Simulation summary

product complex of the gas-phase protolysis Ta((CH3)3CN)(N(CH3)2)3 + N2H4 → Ta((CH3)3CN)(N(CH3)2)2(NH2NH) + HN(CH3)2, singlet / ωB97M-V//ωB97X-D3(BJ) (remark: not checked against measurements) / enthalpy at 298 K relative to the separated reactants -73.6 kJ/mol
pre-reactive complex of the abstraction Ga(C2H5)3 + NH2 → Ga(C2H4)(C2H5)2 + NH3 in the gas phase, doublet / PW6B95-D3(BJ)//ωB97X-D3(BJ) (remark: not checked against measurements) / enthalpy at 298 K relative to the separated reactants -124.5 kJ/mol
reactant complex of the gas-phase silylation MoO2(acac)2 + SiH2Cl2 → MoO2(SiHCl2)(acac) + Hacac, singlet; Hacac: acetylacetone (enol), acac: acetylacetonate / PW6B95-D3(BJ)//ωB97X-D3(BJ) (remark: not checked against measurements) / enthalpy at 298 K relative to the separated reactants -29.0 kJ/mol
the reactant complex of the gas-phase ligand exchange Ru(CH3)F4 + Al(CH3)3 → Ru(CH3)2F3 + Al(CH3)2F, quartet / ωB97M-V//ωB97X-D3(BJ) (remark: not checked against measurements) / enthalpy at 298 K relative to the separated reactants -119.9 kJ/mol
Ta(CH3)3Cl2···CH3CH2OH precursor complex on the gas-phase protolysis pathway to Ta(CH3CH2O)(CH3)2Cl2 + CH4, singlet / r2SCAN-D4//ωB97X-D3(BJ) (remark: not checked against measurements) / enthalpy at 298 K relative to the separated reactants -31.4 kJ/mol
reactant complex of the gas-phase ligand exchange Ta((CH3)3CN)(N(CH3)2)3 + AlH(CH3)2 → TaH((CH3)3CN)(N(CH3)2)2 + Al(N(CH3)2)(CH3)2, singlet / PBE0-D3(BJ)//ωB97X-D3(BJ) (remark: not checked against measurements) / enthalpy at 298 K relative to the separated reactants -162.4 kJ/mol
reactant complex of the gas-phase protolysis Nb((CH3)3CN)(N(CH3)2)3 + H2O2 → Nb((CH3)3CN)(N(CH3)2)2(OOH) + HN(CH3)2, singlet / r2SCAN-D4//ωB97X-D3(BJ) (remark: not checked against measurements) / enthalpy at 298 K relative to the separated reactants -39.1 kJ/mol
post-reactive complex for TiHF3 + AlH3 → TiH2F2 + AlH2F (ligand exchange, gas phase), singlet / PBE0-D3(BJ)//ωB97X-D3(BJ) (remark: not checked against measurements) / enthalpy at 298 K relative to the separated reactants -95.3 kJ/mol
reactant complex of the gas-phase ligand exchange NiCp(NO) + Al(CH3)3 → Ni(CH3)(NO) + Al(CH3)2Cp, singlet / PBE0-D3(BJ)//ωB97X-D3(BJ) (remark: not checked against measurements; spin-contaminated) / enthalpy at 298 K relative to the separated reactants -20.6 kJ/mol
product complex of the gas-phase ligand exchange Hf(N(CH3)2)4 + AlH(CH3)2 → HfH(N(CH3)2)3 + Al(N(CH3)2)(CH3)2, singlet / ωB97M-V//ωB97X-D3(BJ) (remark: not checked against measurements) / enthalpy at 298 K relative to the separated reactants -168.0 kJ/mol
an intermediate of the gas-phase ligand exchange IrCl3 + AlI3 → IrCl2I + AlClI2, triplet, with both the old and the new bonds / PBE0-D3(BJ)//ωB97X-D3(BJ) (remark: not checked against measurements; strong spin-orbit coupling is left out) / enthalpy at 298 K relative to the separated reactants -191.5 kJ/mol
the reactant complex of the gas-phase protolysis Ga(OH)F2 + H2O → Ga(OH)2F + HF, singlet / PW6B95-D3(BJ)//ωB97X-D3(BJ) (remark: not checked against measurements) / enthalpy at 298 K relative to the separated reactants -86.0 kJ/mol
MoCl3F2···HF precursor complex on the gas-phase protolysis pathway to MoCl2F3 + HCl, doublet / r2SCAN-D4//ωB97X-D3(BJ) (remark: not checked against measurements) / enthalpy at 298 K relative to the separated reactants -40.8 kJ/mol
exit-channel complex of the protolysis SiF(NH2)3(g) + NH3(g) → Si(NH2)4(g) + HF(g), singlet / PBE0-D3(BJ)//ωB97X-D3(BJ) (remark: not checked against measurements) / enthalpy at 298 K relative to the separated reactants 34.8 kJ/mol
post-reactive complex for NbH3Cl2 + SiH4 → NbH4Cl + SiH3Cl (ligand exchange, gas phase), singlet / PW6B95-D3(BJ)//ωB97X-D3(BJ) (remark: not checked against measurements) / enthalpy at 298 K relative to the separated reactants 40.5 kJ/mol
reaction intermediate on the gas-phase addition pathway from CrO2Cl2 and NH3 to Cr(NH2O)(OH)Cl2, singlet, whose only reacting bonds are the old H-N and the new N-O / PBE0-D3(BJ)//ωB97X-D3(BJ) (remark: not checked against measurements; spin-contaminated) / enthalpy at 298 K relative to the separated reactants 11.7 kJ/mol
reactant complex of the gas-phase ligand exchange Ni(Me-amd)2 + BH3 → NiH(Me-amd) + BH2N(C(CH3)(NCH3))(CH3), singlet; Me-amd: N,N'-dimethylacetamidinate / PW6B95-D3(BJ)//ωB97X-D3(BJ) (remark: not checked against measurements; spin-contaminated) / enthalpy at 298 K relative to the separated reactants -136.5 kJ/mol
pre-reaction complex for the gas-phase abstraction reaction Al(C2H5)3 + H → Al(CH3CH)(C2H5)2 + H2, doublet / r2SCAN-D4//ωB97X-D3(BJ) (remark: not checked against measurements) / enthalpy at 298 K relative to the separated reactants -91.9 kJ/mol
encounter complex for gas-phase conversion of TaH3(CH3O)2 and AlH3 into TaH4(CH3O) and AlH2(CH3O) by ligand exchange, singlet / PBE0-D3(BJ)//ωB97X-D3(BJ) (remark: not checked against measurements) / enthalpy at 298 K relative to the separated reactants -170.5 kJ/mol
post-reactive complex for Al(CH3)2Cl + SiF4 → Al(CH3)ClF + SiF3CH3 (ligand exchange, gas phase), singlet / ωB97M-V//ωB97X-D3(BJ) (remark: not checked against measurements) / enthalpy at 298 K relative to the separated reactants -111.4 kJ/mol
reactant complex of the gas-phase ligand exchange Rh(CH2CHCH2)3 + Al(N(CH3)2)3 → Rh(CH2CHCH2)2(N(CH3)2) + Al(CH2CHCH2)(N(CH3)2)2, singlet / PW6B95-D3(BJ)//ωB97X-D3(BJ) (remark: not checked against measurements) / enthalpy at 298 K relative to the separated reactants -35.3 kJ/mol
gas-phase pre-insertion complex of IrCl3 and SiF2 leading to Ir(SiClF2)Cl2, triplet / PBE0-D3(BJ)//ωB97X-D3(BJ) (remark: not checked against measurements; strong spin-orbit coupling is left out) / enthalpy at 298 K relative to the separated reactants -199.6 kJ/mol
product complex of the gas-phase ligand exchange Ti(N(CH3)2)4 + AlI3 → Ti(N(CH3)2)3I + Al(N(CH3)2)I2, singlet / PBE0-D3(BJ)//ωB97X-D3(BJ) (remark: not checked against measurements) / enthalpy at 298 K relative to the separated reactants -216.0 kJ/mol
encounter complex for gas-phase conversion of TiHI3 and AlH3 into TiH2I2 and AlH2I by ligand exchange, singlet / PW6B95-D3(BJ)//ωB97X-D3(BJ) (remark: not checked against measurements) / enthalpy at 298 K relative to the separated reactants -157.9 kJ/mol